tetragonal Pb4 Sr1 [I4/mmm, no. 139] was studied in TASK, where its computed band-gap energy equals 0.00 eV.

Within r2SCAN, trigonal Ba3 Ga3 Ge2 O14 Sb1 [P321, no. 150] is found to have a computed lowest direct bandgap of 3.995 eV.

tetragonal Mg1 Pd3 Sc2 [P4/mmm, no. 123] was studied in LDA+SOC, where its density of states N(E) averaged over approximately EF ± 0.2 eV equals 0.531 states/eV per atom.

LiCuIn2Te2Se2 [Fmm2] was studied in r2SCAN (remark: doubtful), where its CBM effective mass equals 0.20 m_0.

orthorhombic B3 C1 Mo6 [Amm2, no. 38] was studied in r2SCAN (remark: doubtful: two programs disagree under PBEsol), where its shortest C nearest-neighbour distance equals 1.985 angstrom.

CaRuCuSi2 [I-4m2] was studied in SCAN, where its ΔHf equals -0.54 eV/atom.

rhombohedral Bi1 In4 P1 Sb2 [R3m, no. 160] was studied in HSE06 (remark: doubtful: it includes the strain energy of another functional's geometry), where its ΔHf equals -0.16 eV/atom.

orthorhombic ordered SrTe0.25Se0.75 [Pmmm, no. 47] was studied in WC+SOC, where its computed band-gap energy equals 1.72 eV.

orthorhombic Au1 Cs1 Se2 Zn1 [Cmme, no. 67] was studied in HLE17, where its CBM effective mass equals 0.38 m_0.

Within WC, tetragonal Mg4 P2 Rb1 Sb1 [P4/mmm, no. 123] (using the RbMg4P2As cell parameters) is found to have a computed band-gap energy of 0.79 eV.

Within QSGW, orthorhombic Li4 Na2 P1 Sb1 [Pmm2, no. 25] is found to have a computed band-gap energy of 1.80 eV.

Within HSE06, ceria (CeO2) (uniaxial [001] strain of +1.5%, laterally clamped) is found to have a computed band-gap energy of 3.43 eV. Experiment gives unstrained CeO2 (Fm-3m) a band gap of 3.15 eV.

pyrite-type ruthenium disulfide [Pa-3, no. 205] (P = 3 GPa) was studied in r2SCAN, where its computed lowest direct bandgap equals 1.171 eV. As measured, RuS2 (Pa-3) at ambient pressure has a smallest direct gap of 1.85 eV.

Within PBEsol, rhombohedral Al1 Bi1 Li1 O6 Sc1 [R3, no. 146] (uniaxial [1-100] strain of +3%, laterally clamped) (remark: doubtful) is found to have a static dielectric constant of 16.9.

tetragonal ordered In0.8Ga0.2P [I-4, no. 82] was studied in HSE06, where its volume per atom equals 24.5 A^3/atom.

Within MACE-MPA-0 (machine-learned potential), triclinic Bi1 Br3 Cl3 Hg1 Na1 [P1, no. 1] is found to have a lowest optical phonon frequency at Γ (imaginary shown as negative) of 21.88 cm⁻¹.

Within PBEsol, tetragonal As2 Ba1 Cr1 Ni1 [I-4m2, no. 119] (P = 8 GPa) is found to have a volume per atom of 18.1 A^3/atom.

monoclinic Pb2 S1 Te3 Zn2 [Pm, no. 6] was studied in LDA, where its lowest optical phonon frequency at Γ (imaginary shown as negative) equals 32.94 cm⁻¹.

orthorhombic In2 S2 Se1 [Imm2, no. 44] was studied in PBEsol (remark: doubtful: the gap is so narrow that the bands may be crossed or inverted), where its computed lowest direct bandgap equals 0.199 eV.

rhombohedral B1 In3 N7 Sc3 [R3m, no. 160] was studied in r2SCAN (remark: doubtful), where its average ε∞ equals 9.780 and its directionally averaged long-wavelength refractive index equals 3.127.

Within HSE06, orthorhombic Si1 Zn3 [Pmm2, no. 25] is found to have a density of states N(E) averaged over approximately EF ± 0.2 eV of 0.266 states/eV per atom and a Fermi-surface average of vF of 12.41 10⁵ m/s.

Within PBEsol, tetragonal Cu2 Hf1 Pt1 [P4/mmm, no. 123] is found to have a volume per atom of 14.8 A^3/atom.

Within r2SCAN, cubic Co1 In1 Ir1 Sc1 [F-43m, no. 216] is found to have an a of 6.312 angstrom, a ρ_calc of 10.85 g/cm^3 and an average nearest-neighbor distance ⟨dNN⟩ of 2.733 angstrom.

tetragonal C2 Si1 Ti1 [P-4m2, no. 115] was studied in r2SCAN, where its CBM effective mass equals 0.52 m_0.

Within r2SCAN, hexagonal B6 Hf1 Ta2 [P6/mmm, no. 191] (remark: doubtful) is found to have a bulk resistivity at room temperature of 8.8 uOhm cm.

ZrW3Ge2 [I4mm] was studied in MVS, where its density of states N(E) averaged over approximately EF ± 0.2 eV equals 0.309 states/eV per atom.

monoclinic Ca1 Mo2 O5 [P2_1/m, no. 11] (+3% biaxial strain parallel to (100)) was studied in r2SCAN, where its a equals 5.077 angstrom, its unit-cell edge length b equals 3.437 angstrom, its lattice parameter c equals 12.18 angstrom, its ρ_calc equals 4.874 g/cm^3, its average nearest-neighbor distance ⟨dNN⟩ equals 1.946 angstrom and its shortest Ca nearest-neighbour distance equals 2.379 angstrom.

Within HSE06+D3(BJ), monoclinic Cl2 F2 V1 [P2/c, no. 13] (P = 1.5 GPa) is found to have a computed band-gap energy of 2.18 eV.

triclinic Cd2 S5 Se1 Zn4 [P1, no. 1] was studied in PBEsol, where its hole effective mass (harmonic mean over directions) equals 0.333 m_0, its GH equals 26.80 GPa, its Young's modulus E in the Hill approximation equals 71.29 GPa, its maximum phonon frequency at Γ (simulation cell) equals 323.6 cm⁻¹, its E_mix (ref. CdZn2Se3 and CdZn2S3, both Cc) equals 3.491 meV/atom and its νH equals 0.330.

Within LDA, rhombohedral Fe2 La1 Lu1 O6 [R32, no. 155] is found to have a density of states N(E) averaged over approximately EF ± 0.4 eV of 0.653 states/eV per atom, a spin polarisation of the electronic states near the Fermi level of -58.16 % and a largest single-site spin moment (m_max) of 2.739 μ_B.

Within LDA, monoclinic Br3 Cd1 I3 Sn2 [Cm, no. 8] (remark: doubtful: it includes the strain energy of another functional's geometry) is found to have an E_mix (ref. CdSn2I6 and CdSn2Br6, both C2/m) of 17.27 meV/atom.

Within BEEF-vdW, HfS [I41md] (-2% biaxial strain in the (001) plane) (remark: without LO-TO splitting) is found to have a top zone-centre optical mode of 359 cm⁻¹.